As measured, unstrained CuAlS2 (I-42d) has a hole mass of 1.1 m_e (single crystal, heavy holes, topmost valence band V1, from exciton translation mass 1.0-1.3, exciton reflectivity analysis). PBE+D3(BJ) gives chalcopyrite CuAlS2 (I-42d, No. 122) (+3% uniaxial strain along [100]) a hole effective mass (harmonic mean over directions) of 0.724 m_0.
r2SCAN meta-GGA gives NaLiTaNbO6 (R3) a hole effective mass (harmonic mean over directions) of 3.108 m_0.
DFT (PBEsol) gives monoclinic ordered Sc0.8In0.2N (C2/m, No. 12) (-1.5% uniaxial strain along [010]) a hole effective mass (harmonic mean over directions) of 0.512 m_0, a strain energy of 3.076 meV/atom and an axial stress under uniaxial loading (tensile positive) of -5.807 GPa.
DFT (PBEsol) predicts that monoclinic NiP2 (C2/c) (+0.8% biaxial strain in the (100) plane) (remark: doubtful: the k-points may have missed a band edge, or a crossing of bands) has a hole effective mass (harmonic mean over directions) of 0.273 m_0.
Experimentally, ZnSe (F-43m) has a hole mass of 0.6 m_e (zincblende). GLLB-SC predicts that zinc-blende ZnSe (F-43m) has a hole effective mass (harmonic mean over directions) of 0.273 m_0.
DFT (PBEsol) predicts that trigonal ordered Cd0.5Zn0.5Se0.5Te0.5 (P3m1, No. 156) has a hole effective mass (harmonic mean over directions) of 0.161 m_0.
DFT-LDA gives orthorhombic GaAl2BAs4 (Pmm2, No. 25) a hole effective mass (harmonic mean over directions) of 0.200 m_0.
r2SCAN meta-GGA predicts that orthorhombic ordered AlP0.25As0.5Sb0.25 (Pmm2, No. 25) (+2% biaxial strain in the (001) plane) (remark: doubtful) has a hole effective mass (harmonic mean over directions) of 0.386 m_0.
DFT (PBE) gives monoclinic GaAl2N3 (Cm, No. 8) (+3.6% biaxial strain in the (001) plane) a hole effective mass (harmonic mean over directions) of 0.607 m_0, a strain energy of 30.42 meV/atom and an average in-plane normal stress (+ tensile, − compressive) of 11.75 GPa.
optB88-vdW predicts that monoclinic ordered Cd0.75Zn0.25S (Cm, No. 8) (-1.2% uniaxial strain along [100]) has a hole effective mass (harmonic mean over directions) of 0.369 m_0, a strain energy of 0.515 meV/atom and an axial stress under uniaxial loading (tensile positive) of -0.604 GPa.
SCAN predicts that cubic LiZnP (F-43m, No. 216) (+1.5% uniaxial strain along [110]) has a hole effective mass (harmonic mean over directions) of 0.243 m_0, a strain energy of 1.443 meV/atom and an axial stress under uniaxial loading (tensile positive) of 1.993 GPa.
DFT (PBEsol) gives rhombohedral ordered Al0.25Ga0.75Sb0.25P0.75 (R3m, No. 160) (on the lattice of AlGa3AsP3) a hole effective mass (harmonic mean over directions) of 0.211 m_0.
DFT (PBE) predicts that monoclinic InAl2N3 (Cm, No. 8) (remark: doubtful) has a hole effective mass (harmonic mean over directions) of 1.121 m_0.
r2SCAN meta-GGA gives rhombohedral ordered Na0.5Li0.5NbO3 (R3, No. 146) (-2.4% uniaxial strain along [0001], other dimensions held) a hole effective mass (harmonic mean over directions) of 2.699 m_0.
optB88-vdW gives CdP2SnS6 (R-3) (R-3 order with 100% unlike pairs) a hole effective mass (harmonic mean over directions) of 1.124 m_0.
DFT (PBE) gives HfSi2O6 (C2) a hole effective mass (harmonic mean over directions) of 3.974 m_0.